* tetragonal Ni2OCl2 (I4_1/amd): r2SCAN meta-GGA enthalpy of formation -0.8 eV atom⁻¹
* rhombohedral Sc2YAlO6 (R-3): r2SCAN meta-GGA conduction-band effective mass 1.82 mₑ